Calculated properties

| Compound | Case | Theory | Remark | Result |
|---|---|---|---|---|
| amorphous 26.6Ta2O5–46.8HfO2–26.6SiO2 (mol%) | - | r2SCAN with HSE06's shift | a learned potential made the glass | calculated optical band gap E_g from the Tauc plot 4.888 eV; optical constant n at 633 nm 1.949 |
| amorphous Ge34Sb34Te32 | - | r2SCAN with HSE06's shift | a learned potential made the glass | optical constant n at 1550 nm 5.350 |
| amorphous 75SiO2–25TiO2 (mol%) | - | r2SCAN+rVV10 | a learned potential made the glass; this method failed its lab check; its conductivities tend to be low | thermal conductivity at 600 K from Allen-Feldman theory 1.06 W/m-K |
| amorphous As50Se34Te16 | - | r2SCAN with HSE06's shift | a learned potential made the glass | optical constant n at 1550 nm 3.303 |
| amorphous 74.2TiO2–25.8La2O3 (mol%) | - | r2SCAN+rVV10 | a learned potential made the glass; this method failed its lab check; its conductivities tend to be low | thermal conductivity at 100 K from Allen-Feldman theory 0.403 W/m-K; thermal conductivity at 150 K from Allen-Feldman theory 0.562 W/m-K; thermal conductivity at 200 K from Allen-Feldman theory 0.679 W/m-K; thermal conductivity at 250 K from Allen-Feldman theory 0.763 W/m-K; thermal conductivity at 400 K from Allen-Feldman theory 0.898 W/m-K; thermal conductivity at 500 K from Allen-Feldman theory 0.940 W/m-K |
| amorphous 65.3In2O3–18.2ZnO–16.5ZrO2 (mol%) | - | r2SCAN+rVV10 | a learned potential made the glass | harmonic c_V at 100 K 0.173 J/g·K; harmonic c_V at 150 K 0.250 J/g·K; harmonic c_V at 200 K 0.308 J/g·K; harmonic c_V at 250 K 0.350 J/g·K; harmonic c_V at 300 K 0.379 J/g·K; harmonic c_V at 400 K 0.415 J/g·K |
| amorphous Al67Si16Ba12Sr5 oxide | - | r2SCAN+rVV10 | a learned potential made the glass | Cahill-Pohl lower limit to the thermal conductivity at 300 K 1.1 W/m-K; high-temperature limit of the Cahill-Pohl minimum thermal conductivity 1.3 W/m-K; longitudinal speed of sound 5.97 km/s; transverse sound velocity v_t 3.35 km/s |
| amorphous 56B2O3–23Al2O3–21Na2O (mol%) | - | DFT (r2SCAN) | a learned potential made the glass | low-frequency dielectric constant 5.224 |
| amorphous Zr0.79La0.21O1.599N0.198 | - | r2SCAN+rVV10 | a learned potential made the glass; this method failed its lab check; its conductivities tend to be low | thermal conductivity at 600 K from Allen-Feldman theory 1.04 W/m-K |
| amorphous Ta34Zr30Y20Sc16 oxide | - | r2SCAN+rVV10 | a learned potential made the glass | density ρ 6.22 g cm⁻³ |
| amorphous Hf12.5Al25O62.5 | Cu substituting for Hf, average over sites | hybrid DFT (HSE06) | this method missed its lab check; a learned potential made the glass | vertical defect level above E_v, charge state -3 to -2 2.39 eV; vertical transition level (-3 → -2), depth below the conduction band minimum 3.34 eV |
| amorphous Hf0.64Sc0.28Zr0.08O1.307N0.369 | - | r2SCAN+rVV10 | a learned potential made the glass | Cahill-Pohl lower limit to the thermal conductivity at 300 K 0.97 W/m-K; high-temperature limit of the Cahill-Pohl minimum thermal conductivity 1.1 W/m-K; longitudinal speed of sound 5.22 km/s; transverse sound velocity v_t 2.67 km/s |
| amorphous Te33.33O66.67 | electrons trapped by the film itself, average over sites | DFT (r2SCAN) | the same calculation in HSE06 failed its lab check; a learned potential made the glass | (-/0) defect level above the top of the valence band 2.48 eV; (2-/-) defect level above the top of the valence band 1.57 eV; (2-/0) defect level above the top of the valence band 2.02 eV |
| amorphous Co55Nb20Si15Hf10 | - | DFT (r2SCAN) | a learned potential made the glass | harmonic c_V at 500 K 0.330 J/g·K; harmonic c_V at 600 K 0.333 J/g·K |
| amorphous 60ZrO2–40SrO (mol%) | - | r2SCAN+rVV10 | a learned potential made the glass | site-averaged O Born charge -2.43 e; site-averaged Sr Born charge 2.54 e; site-averaged Zr Born charge 4.79 e |
| amorphous W49Zn29Al22 | - | DFT (r2SCAN) | a learned potential made the glass; some cells are partly ordered | harmonic c_V at 100 K 0.134 J/g·K; harmonic c_V at 150 K 0.169 J/g·K; harmonic c_V at 200 K 0.186 J/g·K; harmonic c_V at 250 K 0.196 J/g·K; harmonic c_V at 300 K 0.202 J/g·K; harmonic c_V at 400 K 0.208 J/g·K |